First-principles data

- hydroxylated anatase TiO$_2$(001) surface with a terminal OH density of 4.7 nm⁻², reaction O-H* + ZnEt2 → O-ZnEt* + C2H6 (first ligand exchange), 1.28 nm² supercell: transition-state theory on HSE06-D3(BJ)//r2SCAN+rVV10 (remark: r2SCAN+rVV10 missed its lab check on barriers) log10 of the rate constant in s⁻¹ from the adsorbed state at 100 °C 8.9, log10 of the rate constant in s⁻¹ from the adsorbed state at 200 °C 9.6, log10 of the rate constant in s⁻¹ from the adsorbed state at 300 °C 10.1, log10 of the rate constant in s⁻¹ from the adsorbed state at 400 °C 10.4
- W(110) with a terrace Br density of 0.9 per nm², etch step *WBr + *Br → WBr2(g) (the W is an adatom, and takes Br from the terrace), 1.13 nm² supercell: transition-state theory on RPBE//r2SCAN+rVV10 (remark: not checked against measurements; a higher saddle may lie on the way; the initial surface has a lower form; the products lie above the transition state) log10 of the first-order rate constant k (s⁻¹) for crossing the barrier at 25 °C 8.1, log10 of the first-order rate constant k (s⁻¹) for crossing the barrier at 250 °C 10.0, log10 of the first-order rate constant k (s⁻¹) for crossing the barrier at 600 °C 11.1